DFT results

crystal & space group & system & functional & minimum B-Ta distance [Å] & off-center displacement of B from the vacancy at the nearest ideal Ta site [Å] \\
\hline
Ta & P42/mnm & bound vacancy–boron pair, energetically preferred Ta site, 10 Ta in the coordination shell of B & r2SCAN meta-GGA & 2.46 & 0.47 \\